Computed values

r2SCAN gives K2Dy4Cu4S9 [C2/m] a formation energy of -1.66 eV/atom. HSE06 gives Mg2PBr [#166] a computed band gap of 1.85 eV. r²SCAN+U+rVV10 predicts that the (310) face of Ga5Cu5O10N2 [#10] (remark: may be polar) has a surface energy of 1.39 J/m2. r2SCAN predicts that Nb3AlCu11GdO16 [#1] has a density of 5.86 g/cm³, an energy above competing phases of 218 meV/atom and a cohesive energy of 5.17 eV/atom. r2SCAN predicts that a hydrogen interstitial defect (H_i) in WMgN2 [#194] (remark: may include the filling of a band) has a binding energy of one added H atom of -3.21 eV. r2SCAN predicts that Hg3Pd2Ir3Te6 [Cmcm] has a net magnetic moment of 0.00 μB/atom. r2SCAN predicts that In2Al5N4 [P3m1] has a density of 4.52 g/cm³, an energy above competing phases of 135 meV/atom, a cohesive energy of 4.86 eV/atom and a states at Fermi level of 0.14 per eV per atom. r²SCAN+rVV10 gives ZrSi3S8 [#4] a formation energy of -0.99 eV/atom. r²SCAN+rVV10 predicts that V2Zn2O7 [#2] (spin-unpolarized) has a formation energy of -2.21 eV/atom. r2SCAN predicts that ThLiB4C4 [#128] has a shear modulus of 94 GPa and a Young's modulus of 238 GPa. r²SCANh gives Tl2Be15Ge15P32 [#81] a computed band gap of 1.52 eV. r²SCAN+rVV10 predicts that Ac3CsSb2Te2 [#166] has a volume of 42.1 Å³/atom. band alignment (HSE06, as a correction to r²SCAN) gives the (131) surface of ZnTa2O6 [Pbcn] a barrier for electrons from cubic SiC by HSE06 of 0.55 eV, a barrier for holes from cubic SiC by HSE06 of 1.97 eV and a limiting barrier from cubic SiC by HSE06 at the most stable face of 0.55 eV. r2SCAN predicts that ZrGa2 [Cmmm] has a density of 7.21 g/cm³, an energy above competing phases of 25 meV/atom and a states at Fermi level of 0.31 per eV per atom. r2SCAN gives Pt2NiP6 [#147] a bulk modulus of 177 GPa. r2SCAN predicts that TaO5As [#29] has a volume of 15.1 Å³/atom. r2SCAN predicts that the (01-15) face of Zr2ScN2 [#166] has a surface energy of 1.39 J/m2. r2SCAN predicts that the (20-25) surface of Cu3Sc4O8 [R-3m] has a surface energy of 1.04 J/m2. r2SCAN predicts that the (001) face of GaReW3 [#129] has a work function of 3.60 eV. PBEsol predicts that the (201) surface of CaNi4Al [Cmmm] (no spin) has a work function of 3.95 eV. r²SCAN+rVV10 predicts that GeSi3 [#115] has a volume of 20.6 Å³/atom. r2SCAN gives pyrochlore Pt2Sm2O7 (remark: 4f levels left out) a computed band gap of 1.51 eV. r²SCAN+rVV10 predicts that Ga4PtKGe2 [#166] has a net magnetic moment of 0.00 μB/atom. r2SCAN gives Al4Cu3BiO12 [#204] a density of 6.33 g/cm³, an energy above competing phases of 23 meV/atom and a cohesive energy of 5.16 eV/atom.